At the r2SCAN meta-GGA level, InGaWO6 (P-31c) (-1.5% uniaxial strain along [0001]) shows an energy relative to the unstrained cell of 1.459 meV/atom and a uniaxial stress, positive in tension of -2.487 GPa.
At the PET-MAD-S 1.6 (machine-learned potential) level, fergusonite YNbO4 (C2/c) (+2.25% shear strain between [100] and [010]) shows an energy relative to the unstrained cell of 1.125 meV/atom and a shear stress of 1.271 GPa.
At the GGA-PBEsol level, Ca4GeTe2S3 (C2) (-2.4% uniaxial strain along [100]) shows an energy relative to the unstrained cell of 3.889 meV/atom and a uniaxial stress, positive in tension of -2.045 GPa.
According to GGA-PBEsol, FeCo2Ga3 (P4/mmm) (+1% biaxial strain in the (001) plane) (remark: doubtful) has an energy relative to the unstrained cell of 1.919 meV/atom.